r2SCAN+SOC predicts that the (10$\bar{1}$0) surface of hexagonal Mg$_{3}$La$_{3}$Ir$_{2}$Au (No. 189) (13.1-Å-thick slab) has a mean density of states in a window of roughly ±0.2 eV centred on E$_{F}$ of 0.599 states/eV per atom.